First-principles data

Rh(111) (clean surface), surface Rh atom (bonded to 9 Rh, and to Cl of the adsorbate; level with the adsorbate-free surface's top heavy atom; one of 4 alike) beside the adsorbed product of the step SiCl4 → SiCl3* + Cl*, coverage 1.01 per nm²; r2SCAN+rVV10 (remark: the product may have lower forms); shortest bond length Rh-Rh 2.63 Å; longest bond length Rh-Rh 2.74 Å; bond length Rh-Cl (to the adsorbate) 2.44 Å